Simulation summary

1. CuPdS2 in P42/mmc: DFT-r2SCAN formation energy -0.35 eV per atom